First-principles data

crystal & symmetry & case & theory & remark & result \\
\hline
Ir3 Zn1 & #187 & - & r2SCAN+rVV10 & - & electronic DOS in a window of about ±0.2 eV centered on the Fermi energy 0.885 states/eV per atom; ⟨v$_F$⟩ 4.238 10⁵ m/s \\
TiS & P63/mmc & -1.6% biaxial strain in the (10-10) plane & LDA & doubtful: the average over energy may be far from the value at the Fermi level itself, and can even change the other way & electronic DOS in a window of about ±0.2 eV centered on the Fermi energy 0.573 states/eV per atom \\
MgZrRu4 & F-43m & on the lattice of MgZrCo4 & r2SCAN & - & electronic DOS in a window of about ±0.2 eV centered on the Fermi energy 0.794 states/eV per atom \\
CdIrNiPb & F-43m & - & r2SCAN & - & electronic DOS in a window of about ±0.2 eV centered on the Fermi energy 0.754 states/eV per atom; ⟨v$_F$⟩ 4.434 10⁵ m/s \\
Ba1 Ni3 & #166 & +2% uniaxial strain along [0001], other dimensions held & r2SCAN & - & electronic DOS in a window of about ±0.2 eV centered on the Fermi energy 0.837 states/eV per atom; ⟨v$_F$⟩ 3.123 10⁵ m/s; strain-induced change in total energy 3.043 meV per atom; uniaxial stress σ (positive in tension) 2.495 GPa \\
NaCl-type gallium phosphide & - & - & r2SCAN & - & electronic DOS in a window of about ±0.2 eV centered on the Fermi energy 0.513 states/eV per atom; ⟨v$_F$⟩ 8.159 10⁵ m/s \\
CoCuAl4 & R-3m & - & optB86b-vdW & - & electronic DOS in a window of about ±0.2 eV centered on the Fermi energy 0.480 states/eV per atom \\
Au2 Mg1 Pd3 & #164 & on the lattice of MgPd3Cu2 & PBEsol & - & electronic DOS in a window of about ±0.2 eV centered on the Fermi energy 0.200 states/eV per atom \\
B19 MoIr & #51 & -3% uniaxial strain along [001] & LDA & - & electronic DOS in a window of about ±0.2 eV centered on the Fermi energy 0.628 states/eV per atom; ⟨v$_F$⟩ 6.148 10⁵ m/s; uniaxial stress σ (positive in tension) -17.45 GPa \\
Cu2 Sc3 Sn3 & #189 & - & r2SCAN & - & electronic DOS in a window of about ±0.2 eV centered on the Fermi energy 0.638 states/eV per atom \\
zinc selenide & #194 & - & LDA & - & electronic DOS in a window of about ±0.2 eV centered on the Fermi energy 0.162 states/eV per atom; ⟨v$_F$⟩ 3.886 10⁵ m/s \\
La1 Lu1 Sb1 Te1 & #160 & - & LDA (VWN) & - & electronic DOS in a window of about ±0.2 eV centered on the Fermi energy 0.446 states/eV per atom; ⟨v$_F$⟩ 5.792 10⁵ m/s \\
Sn2 Y1 Zn1 & #129 & -0.5% biaxial strain in the (001) plane & PBEsol & - & electronic DOS in a window of about ±0.2 eV centered on the Fermi energy 0.409 states/eV per atom; strain-induced change in total energy 0.429 meV per atom; ⟨σ$_∥$⟩ (tension positive) -0.648 GPa \\
Ag2 Hg1 Pb1 Se2 Te2 & #42 & - & HSE06 & - & electronic DOS in a window of about ±0.2 eV centered on the Fermi energy 0.100 states/eV per atom \\
As1 Cu1 Rh1 & #216 & - & LDA (VWN) & - & electronic DOS in a window of about ±0.2 eV centered on the Fermi energy 0.645 states/eV per atom; ⟨v$_F$⟩ 6.013 10⁵ m/s \\
Al2 Ni1 Ti1 & #63 & on the lattice of ScNiAl2 & PBEsol & - & electronic DOS in a window of about ±0.2 eV centered on the Fermi energy 0.712 states/eV per atom \\
Ge1 Pd1 Te1 & #31 & - & optPBE-vdW & - & electronic DOS in a window of about ±0.2 eV centered on the Fermi energy 0.413 states/eV per atom \\
W3Mo & Pm-3n & - & HSE06 & - & electronic DOS in a window of about ±0.2 eV centered on the Fermi energy 0.180 states/eV per atom \\
Hf2 Si6 W1 & #21 & - & AM05 & - & electronic DOS in a window of about ±0.2 eV centered on the Fermi energy 0.227 states/eV per atom \\
Hf4CuZn & P4/mmm & - & r2SCAN+SOC & - & electronic DOS in a window of about ±0.2 eV centered on the Fermi energy 0.603 states/eV per atom \\
Al3 La2 Zn1 & #166 & - & r2SCAN & - & electronic DOS in a window of about ±0.2 eV centered on the Fermi energy 0.469 states/eV per atom \\
Cu1 Ru1 Zn1 & #129 & - & HSE06 & - & electronic DOS in a window of about ±0.2 eV centered on the Fermi energy 0.369 states/eV per atom \\
PtRhB2 & I-4m2 & at 1.5 GPa & HSE06 & - & electronic DOS in a window of about ±0.2 eV centered on the Fermi energy 0.324 states/eV per atom; ⟨v$_F$⟩ 6.781 10⁵ m/s \\
Pt1 Ti1 Y1 & #129 & - & rSCAN & - & electronic DOS in a window of about ±0.2 eV centered on the Fermi energy 1.022 states/eV per atom \\
O6 P1 Pb1 Pt1 & #149 & on the lattice of PtPbAsO6 & r2SCAN+rVV10 & - & electronic DOS in a window of about ±0.2 eV centered on the Fermi energy 0.599 states/eV per atom \\
In1 Sn2 & #12 & - & LDA & - & electronic DOS in a window of about ±0.2 eV centered on the Fermi energy 0.495 states/eV per atom; ⟨v$_F$⟩ 11.34 10⁵ m/s \\
Cu3 Li1 & #25 & on the lattice of PdCu3 & r2SCAN & - & electronic DOS in a window of about ±0.2 eV centered on the Fermi energy 0.299 states/eV per atom; direction-averaged Drude plasma frequency 7.314 eV; bulk resistivity × MFP, directional mean 8.807 10⁻¹⁶ Ω m² \\
Cd2 Mg1 Te3 & #164 & - & r2SCAN+D3(BJ) & - & electronic DOS in a window of about ±0.2 eV centered on the Fermi energy 0.273 states/eV per atom \\
InBi & P4/nmm & - & LDA & - & electronic DOS in a window of about ±0.2 eV centered on the Fermi energy 0.273 states/eV per atom; ⟨v$_F$⟩ 5.986 10⁵ m/s \\
copper gallium oxide & #122 & - & mBEEF & - & electronic DOS in a window of about ±0.2 eV centered on the Fermi energy 0.544 states/eV per atom; ΔE relative to R$\bar{3}$m 151.3 meV per atom \\
calcium diazenide & #139 & - & HSE06 & - & electronic DOS in a window of about ±0.2 eV centered on the Fermi energy 0.336 states/eV per atom; ⟨v$_F$⟩ 6.873 10⁵ m/s \\
Ca1 Co2 Ge1 Si1 & #107 & - & WC & - & electronic DOS in a window of about ±0.2 eV centered on the Fermi energy 0.438 states/eV per atom \\